Y2Pd4GaSn3 (space group P-4m2) was studied in r2SCAN, where its electronic density of states near the Fermi level (within about 0.4 eV) equals 0.470 states/eV per atom.

orthorhombic La4Ba4SbAs3 (space group Amm2, No. 38) was studied in HSEsol, where its volume equals 33.7 Å³ per atom.

monoclinic Ni3Pd2Mn2Fe (space group P2/m, No. 10) was studied in MACE-MPA-0 (machine-learned potential) (remark: not the ground state), where its bulk elastic modulus equals 154 GPa.

Within r2SCAN, a (11-20)-oriented film of Rb3HCl2 (about 9 Å thick ({110} on the underlying cubic axes), with Tl for the outermost Rb) is found to have a valence band maximum below the vacuum level of 4.23 eV.

monoclinic Ga3AlRu2 (space group C2, No. 5) was studied in WC (remark: doubtful: it includes the strain energy of another functional's geometry), where its ΔH_mix relative to RuAl2 (Fddd) and RuGa2 (Fddd) equals -6.974 meV atom⁻¹.

A neutral Ba vacancy (site 2 of 2) in Ba3ZrTi2O9 (space group Amm2) (30-atom cell, from the pure elements) was studied in HSE06 (remark: doubtful: it includes the strain energy of another functional's geometry), where its formation enthalpy equals 10.42 eV.

A (100) slab of tetragonal Al4Ag5 (space group I4/mmm, No. 139) (8.7 Å film) was studied in vdW-DF3-opt1 (remark: doubtful: it includes the strain energy of another functional's geometry), where its E_surf equals 1.14 J m⁻².

The (100) surface of YZrBi (space group I4/mmm) (8.5 Å film) was studied in PBEsol, where its electronic density of states near the Fermi level (within about 0.2 eV) equals 1.388 states/eV per atom.

Within LDA (VWN), tetragonal ZnCu2Au (space group P4/mmm, No. 123) is found to have an electronic density of states near the Fermi level (within about 0.4 eV) of 0.307 states/eV per atom.

Within vdW-DF2, orthorhombic PbZnAsSb (space group I212121, No. 24) is found to have an E_f of -0.04 eV/atom.

Within MS1, a (10-10) slab of hexagonal Au3V (space group P63/mmc, No. 194) (9.9 Å film) (remark: not the ground state; doubtful: it includes the strain energy of another functional's geometry) is found to have an E_surf of 0.93 J m⁻².

Within HSE06, Al8As3PSb4 (space group C2) is found to have a volume of 25.5 Å³ per atom.